Calculated properties

Crystal  Space group  Method  Result
ordered Sn<sub>0.125</sub>Si<sub>0.875</sub>  P6<sub>3</sub>mc  HSE06 hybrid DFT  theoretical E<sub>g</sub> 0.54 eV
triple perovskite Ba<sub>3</sub>NiNb<sub>2</sub>O<sub>9</sub>  -  r2SCAN meta-GGA  weighted surface energy of the Wulff shape 1.04 J m⁻²; fraction of the Wulff shape covered by the predominant {hkl} family 49 %; equilibrium crystal shape (ECS) flatness 1.18; crystal elongation from the Wulff construction 1; Wulff shape sphericity Ψ 0.95; nanoparticle formation energy (size 5 nm) -2.851 eV atom⁻¹
BiGaSe<sub>3</sub>(010) surface  Ama2  band alignment in G0W0 (on r2SCAN's bands)  G0W0 ionization potential of the most stable surface 6.67 eV; EA (G0W0) 4.63 eV
Co<sub>2</sub>AlSi<sub>2</sub>  P-3m1  r2SCAN meta-GGA  shear modulus 113 GPa; Young's modulus 285 GPa